Simulation summary

| Formula | Symmetry | System | Method | Remark | Result |
|---|---|---|---|---|---|
| TaNb3C5 | Cm | - | DFT (LDA) | doubtful: it includes the strain energy of another functional's geometry | energy relative to the composition-weighted average of Ta₄C₅ and Nb₄C₅ in their I4/m forms 0.437 meV/atom |
| W3MoS5Te3 | P1 | Sb substituting for S (site 4 of 5), 1 in 10 | DFT (LDA) | doubtful: it includes the strain energy of another functional's geometry | substitutional energy 2.7 eV |
| (001)-oriented Sc₆Ag₅Sn surface | Immm | 14.4 Å film | MACE-MPA-0 (machine-learned potential) | - | surface energy per unit area 1.1 J/m2 |
| YTi₂Rh₂ | I4/mmm | neutral V_Rh, 25-atom cell | r²SCAN+D3(BJ)+SOC | - | DOS near EF (about ±0.4 eV) 0.995 states/eV per atom |
| Y₂Au₂Pb | P4₂/mnm | Sn_Pb, 1 in 8 | MACE-MPA-0 (machine-learned potential) | - | substitutional energy -0.3 eV |
| ScZr2Zn6 | P6/mmm | - | r²SCAN+rVV10 | - | DOS near EF (about ±0.2 eV) 0.628 states/eV per atom |
| RuRh3 | I4/mmm | (100) surface, 5.7 Å film | WC | - | vacuum work function 5.0 eV |
| α-BaZrP₂O₈ | - | neutral Oᵢ, 36-atom cell, from the pure elements | r²SCAN+D3(BJ)-ATM | - | E_f 1.7 eV |
| LaAl₂Si₂ | P3̄m1 | neutral V_La, 45-atom cell | MS-B86bl | - | DOS near EF (about ±0.4 eV) 0.285 states/eV per atom |
| ordered WSe₀.₅Te₁.₅ | Cm | freestanding sheet, 3 layers | r²SCAN+rVV10 | - | ⟨dNN⟩ 2.628 Å; vertical height h between the lowest and highest atoms 17.76 Å; average interlayer spacing 7.039 Å |
| (101̄1)-oriented Mg₂ScPd₂ surface | P3̄m1 | 12.7 Å film | r²SCAN+SOC | - | vacuum work function 3.6 eV |
| TiMo₇ | R3̄m | neutral Ti_Mo (site 2 of 3), 32-atom cell | DFT (LDA) | - | DOS near EF (about ±0.4 eV) 0.592 states/eV per atom |
| NbSe₂ | P6₃/mmc | Sb_Se (site 2 of 2), 1 in 32 | r²SCAN+D3(BJ) | - | substitutional energy 2.1 eV |
| (001)-oriented NaO₃Cl surface | P2₁3 | 9.9 Å film | DFT (PBEsol) | - | E_vac − E_VBM 6.7 eV |
| (110)-oriented RuPdGa₂ surface | Fm3̄m | 4.3 Å film | DFT (LDA) | doubtful: it includes the strain energy of another functional's geometry | surface energy per unit area 1.7 J/m2 |
| Ba₂Pt₅Si | I4mm | - | hybrid DFT (HSE06) | - | DOS near EF (about ±0.4 eV) 0.276 states/eV per atom |